Calculated properties

Within ωB97X-D3(BJ), gaseous GaH(OH)2⁻ (doublet, anion of: hydridodihydroxogallium) is found to have a Hirshfeld charge q(Ga) of 0.01 e, a charge from Hirshfeld population analysis on the lone H bound to the central Ga of -0.20 e, a least positive Hirshfeld partial charge on a hydroxide ligand of -0.41 e, a highest Hirshfeld charge on an OH ligand of -0.39 e, a Hirshfeld spin population on the Ga atom of 0.74 and a spin population (Hirshfeld) of the terminal hydrogen attached to the central gallium of 0.10.

gaseous GaH(NMe3) (name: hydrido(trimethylamine)gallium) was studied in ωB97X-D3(BJ), where its Hirshfeld charge q(Ga) equals 0.02 e, its charge from Hirshfeld population analysis on the lone H bound to the central Ga equals -0.22 e and its Hirshfeld charge on the trimethylamine ligand equals 0.20 e.

gaseous GaMe2(Me-amd) (name: (N,N'-dimethylacetamidinato)dimethylgallium) was studied in ωB97X-D3(BJ), where its Hirshfeld charge q(Ga) equals 0.47 e, its Hirshfeld partial charge on each Me ligand equals -0.19 e and its Hirshfeld charge on the N,N'-dimethylacetamidinato ligand equals -0.10 e.

gaseous GaMe2(CH2SiMe3) (name: dimethyl(trimethylsilylmethyl)gallium) was studied in ωB97X-D3(BJ), where its Hirshfeld charge q(Ga) equals 0.50 e, its Hirshfeld partial charge on each Me ligand equals -0.17 e and its Hirshfeld charge on the trimethylsilylmethyl ligand equals -0.15 e.

Within ωB97X-D3(BJ), gaseous GaHF2⁻ (doublet, anion of: difluorohydridogallium) is found to have a Hirshfeld charge q(Ga) of 0.06 e, a Hirshfeld charge q(H) of -0.20 e, a net charge on each F atom from Hirshfeld population analysis of -0.43 e, a Hirshfeld spin population on the Ga atom of 0.77, a Hirshfeld spin population on the H atom of 0.12 and a Hirshfeld spin density on each fluorine atom of 0.05.

gaseous GaMe2(O2CH)⁻ (doublet, rearranged, anion of: (formato)dimethylgallium) was studied in ωB97X-D3(BJ), where its Hirshfeld charge q(Ga) equals 0.16 e and its Hirshfeld spin population on the Ga atom equals 0.72.

Within ωB97X-D3(BJ), gaseous GaMe2(nBu) (name: butyldimethylgallium) is found to have a Hirshfeld charge q(Ga) of 0.47 e, a Hirshfeld partial charge on each Me ligand of -0.18 e and a Hirshfeld charge on the butyl ligand of -0.11 e.

Within ωB97X-D3(BJ), gaseous GaFI2⁻ (doublet, anion of: fluorodiiodogallium) is found to have a Hirshfeld charge q(Ga) of 0.12 e, a Hirshfeld charge q(F) of -0.39 e, a net charge on each I atom from Hirshfeld population analysis of -0.37 e, a Hirshfeld spin population on the Ga atom of 0.62, a Hirshfeld spin population on the F atom of 0.06 and a Hirshfeld spin density on each iodine atom of 0.16.

Within ωB97X-D3(BJ), gaseous GaCl2(dmae)⁺ (doublet, cation of: dichloro(2-dimethylaminoethoxo)gallium) is found to have a Hirshfeld charge q(Ga) of 0.51 e, a minimum Hirshfeld charge on a single Cl atom of -0.14 e, a highest q_Hirshfeld among the Cl atoms of -0.13 e, a Hirshfeld charge on the 2-dimethylaminoethoxo ligand of 0.76 e, a Hirshfeld spin population on the Ga atom of 0.01 and a lowest spin population on an individual chlorine atom from Hirshfeld analysis of 0.00.

gaseous GaMe2(NiPr2)⁺ (doublet, cation of: (diisopropylamido)dimethylgallium) was studied in ωB97X-D3(BJ), where its Hirshfeld charge q(Ga) equals 0.57 e, its Hirshfeld partial charge on each Me ligand equals -0.07 e, its Hirshfeld charge on the diisopropylamido ligand equals 0.56 e, its Hirshfeld spin population on the Ga atom equals 0.02, its Hirshfeld spin density on each methyl ligand equals 0.01 and its Hirshfeld spin population on the diisopropylamido ligand equals 0.95.

Within ωB97X-D3(BJ), gaseous GaMe3(NCMe)⁻ (doublet, anion of: (acetonitrile)trimethylgallium) is found to have a Hirshfeld charge q(Ga) of 0.41 e, a Hirshfeld partial charge on each Me ligand of -0.31 e, a Hirshfeld charge on the acetonitrile ligand of -0.48 e, a Hirshfeld spin population on the Ga atom of 0.05, a Hirshfeld spin density on each methyl ligand of 0.01 and a Hirshfeld spin population on the acetonitrile ligand of 0.93.

gaseous GaBr3(CO)⁺ (doublet, cation of: tribromo(carbonyl)gallium) was studied in ωB97X-D3(BJ), where its Hirshfeld charge q(Ga) equals 0.45 e, its minimum Hirshfeld charge on a single Br atom equals -0.01 e, its highest q_Hirshfeld among the Br atoms equals 0.14 e, its CO ligand charge (Hirshfeld) equals 0.29 e, its Hirshfeld spin population on the Ga atom equals 0.01 and its lowest spin population on an individual bromine atom from Hirshfeld analysis equals 0.00.

gaseous Ga(MeCp)Me⁺ (singlet, cation of: methyl(methylcyclopentadienyl)gallium) was studied in ωB97X-D3(BJ), where its Hirshfeld charge q(Ga) equals 0.59 e, its q_Hirshfeld(MeCp) equals 0.36 e and its Hirshfeld charge of the methyl ligand equals 0.05 e.

gaseous GaCl3(NMe3) (name: trichloro(trimethylamine)gallium) was studied in ωB97X-D3(BJ), where its Hirshfeld charge q(Ga) equals 0.40 e, its net charge on each Cl atom from Hirshfeld population analysis equals -0.24 e and its Hirshfeld charge on the trimethylamine ligand equals 0.33 e.

Within ωB97X-D3(BJ), gaseous GaF2Br⁺ (doublet, cation of: bromodifluorogallium) is found to have a Hirshfeld charge q(Ga) of 0.91 e, a net charge on each F atom from Hirshfeld population analysis of -0.20 e, a Hirshfeld charge q(Br) of 0.50 e, a Hirshfeld spin population on the Ga atom of 0.02, a Hirshfeld spin density on each fluorine atom of 0.00 and a Hirshfeld spin population on the Br atom of 0.97.

Within ωB97X-D3(BJ), gaseous Ga(OH)3⁻ (doublet, anion of: trihydroxogallium) is found to have a Hirshfeld charge q(Ga) of 0.18 e, a partial charge per OH ligand by Hirshfeld partitioning of -0.39 e, a Hirshfeld spin population on the Ga atom of 0.75 and a spin population of each hydroxido ligand (Hirshfeld) of 0.08.

Within ωB97X-D3(BJ), gaseous GaMe(SH)⁺ (singlet, cation of: methyl(sulfanyl)gallium) is found to have a Hirshfeld charge q(Ga) of 0.79 e, a Hirshfeld charge of the methyl ligand of 0.10 e and a Hirshfeld charge on the SH ligand of 0.11 e.

Within ωB97X-D3(BJ), gaseous GaCl3(NHMe2) (name: trichloro(dimethylamine)gallium) is found to have a Hirshfeld charge q(Ga) of 0.40 e, a net charge on each Cl atom from Hirshfeld population analysis of -0.24 e and a Hirshfeld charge on the dimethylamine ligand of 0.34 e.

gaseous GaMe2(hfac) (name: (hexafluoroacetylacetonato)dimethylgallium) was studied in ωB97X-D3(BJ), where its Hirshfeld charge q(Ga) equals 0.51 e, its Hirshfeld partial charge on each Me ligand equals -0.14 e and its Hirshfeld charge on the hexafluoroacetylacetonato ligand equals -0.23 e.

gaseous GaBr3(C2H4)⁺ (doublet, cation of: tribromo(ethylene)gallium) was studied in ωB97X-D3(BJ), where its Hirshfeld charge q(Ga) equals 0.44 e, its minimum Hirshfeld charge on a single Br atom equals -0.05 e, its highest q_Hirshfeld among the Br atoms equals 0.12 e, its Hirshfeld charge on the C2H4 ligand equals 0.38 e, its Hirshfeld spin population on the Ga atom equals 0.01 and its lowest spin population on an individual bromine atom from Hirshfeld analysis equals 0.00.

Within ωB97X-D3(BJ), gaseous GaMe2(OH2) (name: aquadimethylgallium) is found to have a Hirshfeld charge q(Ga) of 0.23 e, a Hirshfeld partial charge on each Me ligand of -0.20 e, a Hirshfeld charge on the aqua ligand of 0.18 e, a Hirshfeld spin population on the Ga atom of 0.72, a Hirshfeld spin density on each methyl ligand of 0.12 and a Hirshfeld spin population on the aqua ligand of 0.04.

Within ωB97X-D3(BJ), gaseous GaMe2F (name: fluorodimethylgallium) is found to have a Hirshfeld charge q(Ga) of 0.59 e, a Hirshfeld partial charge on each Me ligand of -0.13 e and a Hirshfeld charge q(F) of -0.34 e.

Within ωB97X-D3(BJ), gaseous GaMe(NMe3) (name: methyl(trimethylamine)gallium) is found to have a Hirshfeld charge q(Ga) of 0.08 e, a Hirshfeld charge of the methyl ligand of -0.26 e and a Hirshfeld charge on the trimethylamine ligand of 0.17 e.

Within ωB97X-D3(BJ), gaseous GaCp⁺ (doublet, cation of: (cyclopentadienyl)gallium) is found to have a Hirshfeld charge q(Ga) of 0.59 e, a Hirshfeld charge on the Cp ligand of 0.41 e, a Hirshfeld spin population on the Ga atom of 0.07 and a Hirshfeld spin on Cp of 0.93.